DFT results

When InSn (P4/mmm) is calculated with revPBE (remark: doubtful: the cell and its end members may not have kept one structure), the mixing energy relative to In and Sn in the I4/mmm structure is 3.161 meV/atom.

When Sn3In (I4/mmm, No. 139) is calculated with revPBE (remark: doubtful), the mixing energy relative to In and Sn in the I4/mmm structure is -1.268 meV/atom.

We ran GGA-PBEsol on SnIn3 (I4/mmm, No. 139) (remark: doubtful: the cell and its end members may not have kept one structure) and found that its mixing energy relative to In and Sn in the I4/mmm structure is 6.051 meV/atom.